Calculated properties

Q: What does PET-OMAD-S+D3(BJ) (machine-learned potential) give for GaBi3Se6 (R3m, no. 160)?
A: The lowest optical-branch frequency at the BZ center (negative for an imaginary mode) is 25.92 cm-1.